First-principles data

According to r2SCAN+rVV10, substitutional S on the I site (site 3 of 6) in 6H-PbI2 (space group P3m1) (1/24 substitution) has a lattice constant a of 4.510 Å, a lattice constant c of 21.26 Å, a mean distance from the doped site to its 3 nearest neighbours of 2.778 Å and a change in volume per atom of -1.854 %.
At the DFT (PBE) level, cubic BaSi2 shows a lattice constant a of 6.769 Å. When it is measured, a = 6.715 Å (SrSi2 type).
At the DFT (PBEsol) level, ZnCd2S3 (space group Cmc21) shows a mean distance from Cd to its 4 nearest neighbours of 2.525 Å.
At the DFT (PBE) level, Al2O3(11-20) (space group R-3) (7.2-Å-thick slab) (remark: doubtful: it includes the strain energy of another functional's geometry) shows a surface energy of 1.7 J/m². Measurements on Al2O3 (phase not stated) find a mean surface energy of 0.905 J/m² (polycrystal).
At the DFT (PBE) level, TaNb5N6(10-10) (space group P-62m) (13.3-Å-thick slab) shows a calculated band gap of 0.0 eV.
At the DFT (PBEsol) level, the (110) surface of β-HgS (space group F-43m) (4.2 Å film) shows a surface energy of 0.2 J/m².
At the DFT (PBE) level, NbO (space group Pm-3m) shows a density of states within about 0.4 eV of the Fermi level of 0.399 states/eV per atom.
According to DFT (PBE), SrAl2Si2(11-20) (space group P-3m1) (8.4-Å-thick slab) has an ionization potential of 3.6 eV.
At the MACE-MPA-0 (machine-learned potential) level, MnFeCo2 (space group Imm2) shows a shear modulus (Hill average) of 56.51 GPa, a Young's modulus (Hill average) of 149.8 GPa, a Poisson's ratio (Hill average) of 0.326, a longitudinal speed of sound in a polycrystal of 5.161 km/s, a transverse speed of sound in a polycrystal of 2.624 km/s and an elastic Debye temperature of 387.2 K.
At the PBE+D3(BJ) level, the (0001) surface of hcp Zn (space group P63/mmc) (7.4 Å film) shows a work function of 4.3 eV. In experiments on it, the work function is 4.26 eV ((0001) face, photoelectric).
At the SCAN level, a neutral missing Zn atom (site 5 of 6) in Zn6S2Se3Te (space group P3m1) (36-atom supercell, referenced to the pure elements) (remark: doubtful: it includes the strain energy of another functional's geometry) shows a defect formation energy of 1.8 eV.
According to DFT (PBE), a neutral missing Sc atom in ScNi2Si2 (space group I4/mmm) (cell size N_atoms = 25) has a mean outward shift of the defect site's first shell of neighbours of 0.000 Å and a largest shift of a host atom of 0.052 Å.
At the RPBE level, MnS (space group R-3m) shows a largest spin moment on one atom of 4.107 μB. Experiment gives MnS (α, Fm-3m) an ordered moment of 5 μB (for Mn, low temperature, neutron diffraction).
According to PBE+D3(BJ), a neutral missing Se atom (next to 3 Mo) in ordered W0.5Mo0.5Se2 (space group P-6m2) (24-atom supercell at -1.6% equibiaxial strain parallel to (0001), pure elements as reservoirs) has a defect formation energy of 2.9 eV.
According to revPBE+D3(BJ), a neutral lattice vacancy in Au (space group I4/mmm) (27-atom simulation cell, +1.6% equibiaxial strain parallel to (001)) has a density of states within about 0.4 eV of the Fermi level of 0.254 states/eV per atom.
According to revPBE, a neutral Sc-on-In antisite in ScInGa2O6 (space group R3) (40-atom supercell, referenced to the pure elements) (remark: doubtful: it includes the strain energy of another functional's geometry) has a defect formation energy of -5.1 eV.
According to DFT (PBE), a neutral Ge-on-Si antisite (site 3 of 3) in ordered Ge0.7Si0.3 (space group R3m) (Ge-rich environment, 40 atoms per supercell) (remark: doubtful) has a defect formation energy of 0.1 eV.
According to vdW-DF-cx, VMo4(010) (space group Fmmm) (6.7-Å-thick slab) has a density of states within about 0.2 eV of the Fermi level of 1.172 states/eV per atom.
At the RPBE level, a neutral missing S atom (site 4 of 5) in a sheet of Hf3S5Te (27-atom supercell, referenced to the pure elements) (remark: doubtful: it includes the strain energy of another functional's geometry) shows a defect formation energy of 3.6 eV.
According to DFT (PBEsol), substitutional Pt on the Ru site in LaRu2Al2B (space group P4/mmm) (1/8 substitution) has a substitution energy of -0.3 eV.
According to AM05, a (001) film of CoFe (about 8 Å thick ({110} on the underlying cubic axes)) has a work function of 4.6 eV.
According to DFT-LDA, the (100) surface of In2GaN3 (space group Cmc21) (5.2 Å film) has a surface energy of 1.8 J/m².
According to PBE+D3(BJ), a sheet of δ-GaSe (space group P63mc) (4 layers) has a cleavage energy of 0.3 J/m².
At the DFT (PBEsol) level, a neutral H interstitial defect in NaAg2 (space group Fd-3m) (Ag-rich environment, 24 atoms per supercell) (remark: doubtful: it includes the strain energy of another functional's geometry) shows a defect formation energy of 0.3 eV.
At the HSE06 hybrid DFT level, ordered Hf0.5Ti0.5O2(100) (space group I-4m2) (7.8-Å-thick slab) shows a calculated band gap of 4.5 eV. Measurements on Hf0.5Ti0.5O2 (orthorhombic, Pbcn) find an optical gap of 3.42 eV (film, as deposited, indirect allowed transition, XPS Hf:Ti 0.48:0.52, optical absorption).
At the r2SCAN meta-GGA level, the (101) surface of AuTl2 (space group I4/mcm) (11.1 Å film) (remark: doubtful: it includes the strain energy of another functional's geometry) shows a surface energy of 0.3 J/m².
At the DFT (PBEsol) level, ordered HgS0.2Se0.4Te0.4(11-20) (space group R3m) (4.4-Å-thick slab) shows an ionization potential of 5.2 eV.
According to DFT (PBEsol), Cr3NiSb4(10-10) (space group P-3m1) (3.4-Å-thick slab) has a surface energy of 1.0 J/m².
At the DFT (PBEsol) level, Cd3S2Se (space group Imm2) shows a volume of 26 Å³ per atom.
At the DFT-LDA level, ordered In0.5Ga0.5S0.5Te0.5(100) (space group Pmn21) (4.1-Å-thick slab) shows a surface energy of 0.3 J/m².
At the SevenNet-l3i5 (machine-learned potential) level, Sr2CuO4(001) (space group I4/mmm) (12.2-Å-thick slab) shows a surface energy of 0.5 J/m².
At the PBE+D3(BJ) level, an isolated sheet of VSSe (space group P63mc) (1L nanosheet) (remark: doubtful) shows a work function of 5.4 eV.